DFT results

crystal, system, method, remark, result
zincblende SiC, "tungsten on the silicon site (W_Si), total spin moment of 0 μB in the +2 charge state and 1 μB in the +1 charge state", HSE06 + one-dimensional multiphonon theory, "other routes probably dominate; such values missed their lab check badly, and real capture can be far faster", "direct nonradiative multiphonon hole capture cross section at T = 300 K, initial charge state +1 3.1e-24 cm²; direct nonradiative multiphonon hole capture cross section at T = 450 K, initial charge state +1 9.3e-24 cm²; hole trapping coefficient at 300 K via direct multiphonon emission, trap charge state +1 prior to capture 2.8e-17 cm³/s; E_a of the hole-capture cross-section σ_p(T) around 300 K (initial charge state q = +1) 0.07 eV"
α-Al₂O₃, "vacancy–lanthanum complex (V_O–La_Al), total magnetization (μB): 0 for q = +2, 1 for q = +1, metastable minimum for q = +2", r2SCAN + one-dimensional multiphonon theory with HSE06 coupling, "such values missed their lab check badly, and real capture can be far faster", "direct nonradiative multiphonon hole capture cross section at T = 300 K, initial charge state +1 3.1e-23 cm²"